| compound | symmetry | method | calculated bandgap [eV] |
|---|---|---|---|
| ScYSe<sub>3</sub> | Pnma, no. 62 | HSE06 | 2.17 |
| CoAlSe3 | R3m | TASK | 1.02 |